Simulation summary

formula & space group & theory & result \\
\hline
La2MnAgAs2O2 & P-4m2 & r2SCAN & number of 5d electrons per lanthanum atom in filled states 1.4; centre of gravity of the occupied La 5d states with respect to the Fermi energy -3.81 eV; number of 4f electrons per lanthanum atom in filled states 0.2; centre of gravity of the occupied La 4f states with respect to the Fermi energy -2.91 eV; number of 3d electrons per manganese atom in filled states 5.5; centre of gravity of the occupied Mn 3d states with respect to the Fermi energy -3.11 eV \\
yttrium palladium germanide YPd4Ge12 & Im-3 & r2SCAN & number of 4p electrons per germanium atom in filled states 2.6; centre of gravity of the occupied Ge 4p states with respect to the Fermi energy -3.18 eV \\
BaHg2TcF8 & P-1 & r2SCAN & number of 2p electrons per fluorine atom in filled states 5.7; centroid of the occupied F 2p PDOS (E_VBM = 0) -3.94 eV \\
barium indium silicide Ba3In2Si4 & C2/m & r2SCAN & number of 3p electrons per silicon atom in filled states 3.4; centre of gravity of the occupied Si 3p states with respect to the Fermi energy -2.30 eV \\
La4Zn3Al & R-3m & r2SCAN & number of 5d electrons per lanthanum atom in filled states 2.6; centre of gravity of the occupied La 5d states with respect to the Fermi energy -1.61 eV; number of 4f electrons per lanthanum atom in filled states 0.2; centre of gravity of the occupied La 4f states with respect to the Fermi energy -0.94 eV; number of 3d electrons per zinc atom in filled states 9.9; centre of gravity of the occupied Zn 3d states with respect to the Fermi energy -7.20 eV \\
C13H16N4O7 & P-1 & r2SCAN+rVV10 & number of 2p electrons per nitrogen atom in filled states 3.8; centroid of the occupied N 2p PDOS (E_VBM = 0) -4.65 eV \\
gadolinium silver sulfide GdAgS2 & P41212 & r2SCAN & number of 4d electrons per silver atom in filled states 9.8; centroid of the occupied Ag 4d PDOS (E_VBM = 0) -3.47 eV; number of 5d electrons per gadolinium atom in filled states 1.8; number of 4f electrons per gadolinium atom in filled states 7.1; centroid of the occupied Gd 4f PDOS (E_VBM = 0) -4.91 eV; number of 3p electrons per sulfur atom in filled states 4.8 \\
Bi4Si3O12 & I-43d & r2SCAN & number of 2p electrons per oxygen atom in filled states 5.1; centroid of the occupied O 2p PDOS (E_VBM = 0) -2.73 eV \\
cesium barium bismuth chloride CsBaBiCl6 & P-31c & r2SCAN+rVV10 & number of 6p electrons per bismuth atom in filled states 1.8; number of 3p electrons per chlorine atom in filled states 5.6; centroid of the occupied Cl 3p PDOS (E_VBM = 0) -1.31 eV \\
tantalum gallium carbide Ta2GaC & R3m & r2SCAN & number of 2p electrons per carbon atom in filled states 3.2; centre of gravity of the occupied C 2p states with respect to the Fermi energy -5.38 eV \\
VAsO2Br & P21/m & r2SCAN+U & number of 2p electrons per oxygen atom in filled states 4.9; centroid of the occupied O 2p PDOS (E_VBM = 0) -4.74 eV; number of 4p electrons per bromine atom in filled states 5.5; centroid of the occupied Br 4p PDOS (E_VBM = 0) -3.62 eV \\
Hf3NiCu2 intermetallic & Cmmm & r2SCAN & number of 5d electrons per hafnium atom in filled states 3.2; centre of gravity of the occupied Hf 5d states with respect to the Fermi energy -2.45 eV; number of 3d electrons per nickel atom in filled states 8.8; centre of gravity of the occupied Ni 3d states with respect to the Fermi energy -2.49 eV; number of 3d electrons per copper atom in filled states 9.6; centre of gravity of the occupied Cu 3d states with respect to the Fermi energy -3.61 eV \\
KBaB5O9 & P21/c & r2SCAN & number of 2p electrons per oxygen atom in filled states 5.0; centroid of the occupied O 2p PDOS (E_VBM = 0) -3.00 eV \\
Ta9Nb2 intermetallic & C2/m & r2SCAN & number of 5d electrons per tantalum atom in filled states 4.0; centre of gravity of the occupied Ta 5d states with respect to the Fermi energy -1.69 eV; number of 4d electrons per niobium atom in filled states 4.4; centre of gravity of the occupied Nb 4d states with respect to the Fermi energy -1.70 eV \\
C26H38N4O8P2 & P-1 & r2SCAN+rVV10 & number of 2p electrons per carbon atom in filled states 2.9; centroid of the occupied C 2p PDOS (E_VBM = 0) -5.20 eV; number of 1s electrons per hydrogen atom in filled states 0.6; centroid of the occupied H 1s PDOS (E_VBM = 0) -6.08 eV; number of 3p electrons per phosphorus atom in filled states 1.3; centroid of the occupied P 3p PDOS (E_VBM = 0) -5.69 eV \\
SrCaPt2Zn intermetallic & Imm2 & r2SCAN & number of 5d electrons per platinum atom in filled states 9.4; centre of gravity of the occupied Pt 5d states with respect to the Fermi energy -3.12 eV; number of 3d electrons per zinc atom in filled states 10; centre of gravity of the occupied Zn 3d states with respect to the Fermi energy -7.37 eV \\
cesium calcium tin chloride Cs2CaSnCl6 & Fm-3m & r2SCAN+rVV10 & number of 5p electrons per cesium atom in filled states 6.0; centroid of the occupied Cs 5p PDOS (E_VBM = 0) -7.52 eV; number of 5s electrons per tin atom in filled states 1.9; centroid of the occupied Sn 5s PDOS (E_VBM = 0) -4.24 eV; number of 5p electrons per tin atom in filled states 1.3; number of 3p electrons per chlorine atom in filled states 5.7 \\
strontium iridium copper nitride Sr2IrCuN & P4/mmm & r2SCAN & number of 5d electrons per iridium atom in filled states 7.8; centre of gravity of the occupied Ir 5d states with respect to the Fermi energy -2.93 eV; number of 3d electrons per copper atom in filled states 9.9; centre of gravity of the occupied Cu 3d states with respect to the Fermi energy -2.51 eV; number of 2p electrons per nitrogen atom in filled states 4.3; centre of gravity of the occupied N 2p states with respect to the Fermi energy -5.09 eV \\
thallium mercury scandium bromide TlHgScBr6 & P312 & r2SCAN+rVV10 & number of 4p electrons per bromine atom in filled states 5.4; centroid of the occupied Br 4p PDOS (E_VBM = 0) -1.94 eV \\
cesium sodium copper arsenide CsNaCuAs & P21/m & r2SCAN+rVV10 & number of 5p electrons per cesium atom in filled states 6.0; centroid of the occupied Cs 5p PDOS (E_VBM = 0) -9.78 eV; number of 3d electrons per copper atom in filled states 9.8; centroid of the occupied Cu 3d PDOS (E_VBM = 0) -2.25 eV; number of 4s electrons per arsenic atom in filled states 1.7; centroid of the occupied As 4s PDOS (E_VBM = 0) -10.16 eV \\
ScTaCoRu & F-43m & r2SCAN & number of 3d electrons per scandium atom in filled states 1.9; centre of gravity of the occupied Sc 3d states with respect to the Fermi energy -2.57 eV; number of 5d electrons per tantalum atom in filled states 3.9; centre of gravity of the occupied Ta 5d states with respect to the Fermi energy -2.79 eV; number of 3d electrons per cobalt atom in filled states 7.8; centre of gravity of the occupied Co 3d states with respect to the Fermi energy -2.36 eV \\
rubidium actinium tungsten oxide RbAcW2O8 & C2/m & r2SCAN & number of 4p electrons per rubidium atom in filled states 6.0; centroid of the occupied Rb 4p PDOS (E_VBM = 0) -8.46 eV; number of 6d electrons per actinium atom in filled states 1.0; centroid of the occupied Ac 6d PDOS (E_VBM = 0) -2.84 eV; number of 5f electrons per actinium atom in filled states 0.4; centroid of the occupied Ac 5f PDOS (E_VBM = 0) -2.17 eV \\
zirconium niobium boride ZrNbB4 & Immm & r2SCAN & number of 4d electrons per zirconium atom in filled states 3.0; centre of gravity of the occupied Zr 4d states with respect to the Fermi energy -4.44 eV; number of 4d electrons per niobium atom in filled states 4.1; centre of gravity of the occupied Nb 4d states with respect to the Fermi energy -4.10 eV; number of 2p electrons per boron atom in filled states 2.5; centre of gravity of the occupied B 2p states with respect to the Fermi energy -5.60 eV \\
Ba2InGa3 intermetallic & Cm & r2SCAN & number of 4s electrons per gallium atom in filled states 1.3; centre of gravity of the occupied Ga 4s states with respect to the Fermi energy -6.21 eV; number of 4p electrons per gallium atom in filled states 2.5; centre of gravity of the occupied Ga 4p states with respect to the Fermi energy -2.45 eV \\